HSEsol gives Mg2ZnCdS3Se (#123) (remark: doubtful: it includes the strain energy of another functional's geometry) an energy of mixing from Mg2Cd2S3Se and Mg2Zn2S3Se in the P4/mmm structure of 24.07 meV/atom.